Crystal; Case; Method; Remark; ΔBE (Hf 4f, Fermi-referenced solid minus vacuum-referenced HfF₄ gas) [eV]
orthorhombic Hf₀.₅Zr₀.₅O₂ slab between the (111) surfaces of two TiN electrodes, with a further 5.6 O atoms per square nanometre; "Hf atom (bonded to 7 O at 2.05 to 2.82 Å; 3.0 Å into the orthorhombic Hf0.5Zr0.5O2 from the electrode's outer plane that the polarization points towards) in a stack"; LAK ΔSCF on r2SCAN geometries; "atoms' shifts narrowly missed their lab check; one small model of the interface; the oxide has a head-to-head domain wall; a final state screened by an electron from the metal, up to 1 eV under the poorly screened one; the oxide's binding energies are probably too high"; -8.26
amorphous HfO₂ capacitor with TiN(001) electrodes and 5.2 excess O atoms per nm²; "Hf atom (bonded to 7 O at 2.04 to 2.27 Å; bonded to the added O; 3.2 Å into the amorphous HfO2 from the electrode's outer plane) at interstitial O (1.5 Å into the amorphous HfO2 from the electrode's outer plane) in a stack"; PBEsol ΔSCF on r2SCAN geometries; "atoms' shifts narrowly missed their lab check; one small model of the interface; the stack has a lower, rebuilt form; includes a wider rearrangement of the stack; atoms move off their sites; the oxide's binding energies are probably too high"; -9.08
(001)-oriented monoclinic HfO₂ between (001)-oriented TaC electrodes; "Hf atom (bonded to 5 O at 1.91 to 2.18 Å; 3.0 Å into the monoclinic HfO2(001) from the electrode's outer plane) in a stack"; PBEsol ΔSCF on r2SCAN geometries; "atoms' shifts narrowly missed their lab check; one small model of the interface; a final state screened by an electron from the metal, up to 1 eV under the poorly screened one; the oxide's binding energies are probably too high"; -8.42
orthorhombic Hf0.5Zr0.5O2 between W(001) electrodes with 6.0 more O per nm²; "Hf atom (bonded to 6 O at 1.95 to 2.74 Å and 1 F at 2.23 Å; bonded to the added F; 3.2 Å into the orthorhombic Hf0.5Zr0.5O2 from the electrode's outer plane that the polarization points away from) at F on O's site (1.9 Å into the orthorhombic Hf0.5Zr0.5O2 from the electrode's outer plane that the polarization points away from) in a stack"; LAK ΔSCF on r2SCAN geometries; "atoms' shifts narrowly missed their lab check; one small model of the interface; the stack has a lower, rebuilt form; the oxide's binding energies are probably too high"; -8.43
Pt(111)/a-HfO₂/Pt(111); "Hf atom (bonded to 7 O at 2.07 to 2.37 Å; 5.5 Å into the amorphous HfO2 from the electrode's outer plane) in a stack"; PBEsol ΔSCF on r2SCAN geometries; "atoms' shifts narrowly missed their lab check; one small model of the interface; the stack has a lower, rebuilt form; the oxide's binding energies are probably too high"; -9.04
monoclinic HfO2(010) between Mo(110) electrodes; "Hf atom (bonded to 6 O at 2.03 to 2.33 Å; 2.9 Å into the monoclinic HfO2(010) from the electrode's outer plane) in a stack"; LAK ΔSCF on r2SCAN geometries; "atoms' shifts narrowly missed their lab check; one small model of the interface; a final state screened by an electron from the metal, up to 1 eV under the poorly screened one; the oxide's binding energies are probably too high"; -8.91